Computed values

At the HISS+SOC level, InAl4Sb5 [I-4, no. 82] (remark: without LO-TO splitting) shows a highest Γ-point phonon frequency of 323 1/cm. At the AM05 level, CaHfN2 [I41/amd] (remark: doubtful: it includes the strain energy of another functional's geometry) shows a ΔE_f of -1.7 eV atom⁻¹. At the r2SCAN level, Ir3CuAl4 [P4/mmm, no. 123] shows an average volume per atom of 13 Å³/atom. According to PBEsol, SrAg2GaSn [Imm2, no. 44] has a lowest q = 0 optical phonon frequency ν_opt (minus sign if imaginary) of 59.98 1/cm. At the PBEsol level, MgPt6Ga [P4/mmm] (remark: without LO-TO splitting) shows a highest Γ-point phonon frequency of 294 1/cm. At the r2SCAN level, WNi6Zn [P4/mmm, no. 123] ((001) in-plane biaxial strain of +2%) shows a strain perpendicular to the (001) plane of -2.349 %. According to PBEsol+D4, Cs3TeO4F [P-43m, no. 215] has a lowest q = 0 optical phonon frequency ν_opt (minus sign if imaginary) of 27.37 1/cm. According to r2SCAN+D3(BJ)-ATM, K2CaHfS4 [P2/m, no. 10] has an electron effective mass of 0.58 m_e.